First-principles data

| Crystal | Case | Functional | Remark | ¹⁷O quadrupole coupling C_Q (eQV_zz/h) [MHz] |
|---|---|---|---|---|
| a-InGaZnO4 (low density, 5.53 g/cc) | O atom (bonded to 3 Ga at 1.89 to 1.92 Å), no defects, quench #4 | r2SCAN with semicore states | such values missed their lab check; a learned potential made the glass | 5.45 |